## MoCo$_{5}$(10-10) in P-62m, 15.1 Å slab
DFT-HSE06 results
N(E) within ~0.2 eV of E$_{F}$: 0.327 states/eV per atom
spin polarization P close to the Fermi level: 26.84 %
highest spin magnetic moment among all atomic sites: 2.122 μB

## Co$_{2}$AgAl(11-20) in P-6m2, 4.0 Å slab
r2SCAN+rVV10 results
N(E) within ~0.2 eV of E$_{F}$: 0.473 states/eV per atom
highest spin magnetic moment among all atomic sites: 1.916 μB

## MgLaGa$_{2}$Al(100) in I-4m2, 4.3 Å slab
DFT-PBEsol results
N(E) within ~0.2 eV of E$_{F}$: 0.658 states/eV per atom

## CaMgGa$_{2}$Al, (100) slab, thickness ~11 Å, Sn replacing the outermost Al atoms
DFT-PBEsol results
N(E) within ~0.2 eV of E$_{F}$: 0.425 states/eV per atom

## AgGa$_{4}$Al$_{3}$(010) in C2/m, 4.3 Å slab
DFT-HSE06 results
remark: doubtful
N(E) within ~0.2 eV of E$_{F}$: 0.320 states/eV per atom

## Mg$_{4}$YCu$_{2}$ in R-3m
r2SCAN+SOC results
N(E) within ~0.2 eV of E$_{F}$: 0.324 states/eV per atom

## TiPtNiZn in I-4m2
WC results
remark: doubtful: the average over energy may be far from the value at the Fermi level itself, and can even change the other way
N(E) within ~0.2 eV of E$_{F}$: 0.619 states/eV per atom

## NdTlSe$_{2}$(11-20) in R-3m, 4.2 Å slab
PBEsol+SOC results
remark: not the ground state
N(E) within ~0.2 eV of E$_{F}$: 1.631 states/eV per atom
highest spin magnetic moment among all atomic sites: 2.934 μB
largest orbital moment magnitude on any atom: 1.944 μB

## MgScNiCu in F-43m
r2SCAN+rVV10 results
N(E) within ~0.2 eV of E$_{F}$: 0.634 states/eV per atom
mean Fermi velocity ⟨v$_{F}$⟩: 5.617 10⁵ m/s

## Rh$_{4}$InSn$_{6}$(001) in I-42m, 14.5 Å slab
WC results
remark: doubtful
N(E) within ~0.2 eV of E$_{F}$: 0.380 states/eV per atom

## Ti2NbZn in I4/mmm, (100) surface, 3.9 Å film
r2SCAN+SOC results
N(E) within ~0.2 eV of E$_{F}$: 1.189 states/eV per atom

## Hf$_{4}$RhPd(100) in Cmmm, 9.2 Å slab
DFT (LDA) results
N(E) within ~0.2 eV of E$_{F}$: 0.804 states/eV per atom

## Ca$_{2}$Pt$_{2}$Ge(100) in Fdd2, 7.3 Å slab
optB88-vdW results
N(E) within ~0.2 eV of E$_{F}$: 0.604 states/eV per atom

## TaWMo$_{2}$(110) in P4/mmm, 6.7 Å slab
DFT-HSE06 results
remark: doubtful
N(E) within ~0.2 eV of E$_{F}$: 0.791 states/eV per atom

## YCu$_{2}$Ga$_{2}$(100) in P4/nmm, 6.1 Å slab
DFT-PBEsol results
N(E) within ~0.2 eV of E$_{F}$: 0.687 states/eV per atom

## LaIrRhSb2 in P4/nmm
DFT-HSE06 results
N(E) within ~0.2 eV of E$_{F}$: 0.598 states/eV per atom

## TaW(010) in P-1, 10.5 Å slab
DFT-r2SCAN results
N(E) within ~0.2 eV of E$_{F}$: 0.784 states/eV per atom

## Mg$_{3}$Y$_{3}$Pt$_{2}$Al(10-10) in P-62m, 6.4 Å slab
DFT-PBEsol results
remark: doubtful
N(E) within ~0.2 eV of E$_{F}$: 0.744 states/eV per atom

## ZrAgAl, (100) slab, thickness ~11 Å, Pd replacing the outermost Ag atoms
mBEEF results
N(E) within ~0.2 eV of E$_{F}$: 0.671 states/eV per atom

## Y2CuGa, (110) film, about 7 Å thick, with Al for the outermost Ga
DFT-PBEsol results
N(E) within ~0.2 eV of E$_{F}$: 0.735 states/eV per atom

## Sr6Pt2Pd in P-31m
DFT-r2SCAN results
N(E) within ~0.2 eV of E$_{F}$: 0.458 states/eV per atom

## Ta$_{2}$VC$_{2}$(11-20) in R-3m, 9.2 Å slab
DFT-HSE06 results
N(E) within ~0.2 eV of E$_{F}$: 0.443 states/eV per atom

## Ni in R-3m, (10-11) surface, 10.5 Å film
BEEF-vdW results
N(E) within ~0.2 eV of E$_{F}$: 1.782 states/eV per atom
spin polarization P close to the Fermi level: -82.47 %
highest spin magnetic moment among all atomic sites: 0.691 μB

## Ca$_{6}$AuAg(100) in I4/mmm, 7.8 Å slab
DFT-HSE06 results
remark: doubtful
N(E) within ~0.2 eV of E$_{F}$: 0.816 states/eV per atom

## Ag$_{2}$Al(100) in C2/c, 3.5 Å slab
DFT-HSE06 results
N(E) within ~0.2 eV of E$_{F}$: 0.453 states/eV per atom

## NbPt$_{4}$Pd$_{2}$ in C2/m
HSE12 results
N(E) within ~0.2 eV of E$_{F}$: 0.506 states/eV per atom

## HfNbAg in P4/nmm, (001) surface, 9.6 Å film
DFT (LDA) results
N(E) within ~0.2 eV of E$_{F}$: 1.412 states/eV per atom

## YbHg$_{2}$(10-11) in P6/mmm, 10.6 Å slab
GAM results
remark: doubtful
N(E) within ~0.2 eV of E$_{F}$: 0.735 states/eV per atom

## HfNb$_{2}$WN$_{4}$(11-20) in P-6m2, 4.5 Å slab
DFT-r2SCAN results
N(E) within ~0.2 eV of E$_{F}$: 0.361 states/eV per atom

## Co$_{3}$Ni in Pm-3m
DFT-PBEsol results
N(E) within ~0.2 eV of E$_{F}$: 1.083 states/eV per atom
spin polarization P close to the Fermi level: -71.44 %
highest spin magnetic moment among all atomic sites: 1.691 μB

## Ru$_{4}$Ir$_{4}$Co in I4/mmm
vdW-DF-cx results
N(E) within ~0.2 eV of E$_{F}$: 0.921 states/eV per atom

## CaMnFeSi2 in I-4m2, (100) surface, 7.7 Å film
DFT-PBEsol results
N(E) within ~0.2 eV of E$_{F}$: 0.630 states/eV per atom
highest spin magnetic moment among all atomic sites: 2.767 μB